Simulation summary

crystal, system, method, remark, "E_ads − E_ads(clean surface), positive if weaker [eV]"
H2 adsorbed on Ru(0001) precovered with 7.9 H per nm², 1.02 nm² cell, RPBE//rev-vdW-DF2, the same calculation in rev-vdW-DF2 missed its lab check on clean surfaces; it may split as it lands, 0.01
NH3(ads) on Mo(110) precovered with cyclopentadienyl (Cp) groups at 1.7 per nm², surface cell area 1.75 nm², RPBE//rev-vdW-DF2, the same calculation in rev-vdW-DF2 missed its lab check on clean surfaces; the clean surface's cell may differ in width, 0.30